Q: What does derived from G0W0 with the Bethe-Salpeter equation (from r2SCAN) give for NaBaH$_3$ (sodium barium hydride) (space group I4/mcm)?
A: The calculated absolute difference between the optical band gap and 3.9 eV is 0.14 eV.